DFT results

PBEsol on HSE06 geometries predicts that Ga on Si's site next to interstitial C in 4H-SiC in P63mc (4H polytype, charge 0, spin 1/2, on the quasi-cubic site of Si, about Cs symmetry, nucleus: Si with 5 C at 1.84 to 1.98 Å, 1.97 Å from the atom with the most spin) (remark: the isotropic part lacks core polarization) has a ²⁹Si isotropic hyperfine coupling constant of 13.9 MHz and an axial spin-dipolar term b of the ²⁹Si A-tensor (A∥ = a_iso + 2b) of 1.49 MHz.

r2SCAN on HSE06 geometries predicts that Cl on Si's site in diamond cubic Si in Fd-3m (charge 0, spin 1/2, about C1 symmetry, nucleus: Si with 3 Si at 2.31 Å, 4.35 Å from the atom with the most spin) (remark: may be spin-contaminated; rough, as it's sensitive to the k-mesh; the isotropic part lacks core polarization) has a ²⁹Si isotropic hyperfine coupling constant of 134 MHz and an axial spin-dipolar term b of the ²⁹Si A-tensor (A∥ = a_iso + 2b) of 42.2 MHz.